Calculated properties

formula, space group, method, volumetric mass density [g/cm3], formation energy ΔEcp relative to the most competing phases [meV atom⁻¹]
Sm3RhO7, Cmcm, r2SCAN, 7.57, 35
Cu2MoO4, Ibam, r2SCAN+U, 5.10, 105